compound	space group	system	method	E_vac − E_CBM [eV]
CdMgTe₂	#156	(112̄0) surface, film thickness 7.0 Å	LDA	3.58
WSSe	P-3m1	sheet, 2 layers	optB88-vdW	4.35